1. Mg₄CdZnS₆ (P2/m, no. 10): BLYP conduction-band effective mass 0.31 m_0
2. Cs2SrS2O8 (R-3m): DFT-r2SCAN conduction-band effective mass 0.48 m_0
3. InAl3P4 (Amm2): PBEsol+D3 conduction-band effective mass 0.33 m_0
4. BaCu2O2 (I41/amd), +2% uniaxial strain along [100]: DFT-PBEsol conduction-band effective mass 0.34 m_0
5. C11H24Cl6Al2Te2 (P-1): r2SCAN+D3(BJ) (remark: doubtful) conduction-band effective mass 4.43 m_0
6. AsN₂F₅ (Immm, no. 71): TASK conduction-band effective mass 1.68 m_0
7. Mg₃CdZn₂S₆ (Cm, no. 8): DFT-r2SCAN conduction-band effective mass 0.24 m_0
8. K₄BeAsP (R3m, no. 160): DFT-HSE06 conduction-band effective mass 0.29 m_0
9. In₄Ga₂Se₅S (P3m1, no. 156), under 8 GPa: GLLB-SC (remark: doubtful) conduction-band effective mass 0.34 m_0
10. BaSiV2O8 (P-3m1): DFT-PBEsol (remark: doubtful) conduction-band effective mass 2.75 m_0
11. BeCd₃Se₂Te₂ (Pmm2, no. 25): AM05 conduction-band effective mass 0.09 m_0
12. NaNbS2 (P-6m2): DFT (LDA) conduction-band effective mass 0.52 m_0
13. InBO₃ (R-3c, no. 167), at the lattice parameters of FeBO₃: TPSS conduction-band effective mass 0.50 m_0
14. IrBiSe (P213), +1.6% uniaxial strain along [111], other dimensions held: DFT-PBEsol conduction-band effective mass 0.37 m_0
15. M'-type LuTaO₄, (100) biaxial strain, ε_∥ = +2%, ε_⊥ = 0: BEEF-vdW conduction-band effective mass 2.24 m_0
16. LiHfIrSn (F-43m, no. 216): BLYP (remark: doubtful) conduction-band effective mass 4.55 m_0
17. cubic SrSnO3 (Pm-3m): DFT-HSE06 conduction-band effective mass 0.23 m_0
18. C₆H₁₆B₂Cl₄N₂ (P-1, no. 2), (001) biaxial strain, ε_∥ = +4.5%, ε_⊥ = 0: r2SCAN+D3(BJ) conduction-band effective mass 1.14 m_0
19. BAs (P42/mnm): DFT-r2SCAN conduction-band effective mass 0.37 m_0
20. Mg₄ZnSSe₄ (P1, no. 1), uniaxial [001] strain of -2%: DFT-HSE06 conduction-band effective mass 0.20 m_0
21. Sr4Li3AgTe4F4 (I-42m), -3% uniaxial strain along [110], other dimensions held: DFT-r2SCAN conduction-band effective mass 0.37 m_0
22. Ba3Sc2Bi4 (C2/m), -0.75% biaxial strain in the (100) plane: WC conduction-band effective mass 1.66 m_0
23. SnGe₃Se₃Te (Pm, no. 6), +2.25% [010]/[100] shear strain: r2SCAN+rVV10 conduction-band effective mass 0.24 m_0
24. MnS (R-3m, no. 166), at the lattice parameters of MnSe: DFT (LDA) (remark: doubtful) conduction-band effective mass 1.56 m_0
25. C₂₈H₃₂CdO₉ (C2, no. 5): rVV10 conduction-band effective mass 2.39 m_0
26. Ta₂O₅ (Pbam, no. 55): DFT-r2SCAN conduction-band effective mass 0.73 m_0
27. C2H4P4 (Cc), at 1.5 GPa: DFT (LDA) conduction-band effective mass 0.91 m_0
28. Rb₄HfTe₄ (I-42m, no. 121): MS-PBEl (remark: doubtful) conduction-band effective mass 1.31 m_0
29. Cs₄Au₂SbP (Amm2, no. 38): rSCAN conduction-band effective mass 0.48 m_0
30. Li₃AuI₄ (Amm2, no. 38): DFT-r2SCAN conduction-band effective mass 0.26 m_0
31. C₁₂H₁₄N₄O₆Zn (P-1, no. 2): HSE06+D3(BJ) conduction-band effective mass 1.64 m_0
32. In₃Ga₄AlP₈ (Pm, no. 6), +6.75% [100]/[010] shear strain: DFT (LDA) conduction-band effective mass 0.11 m_0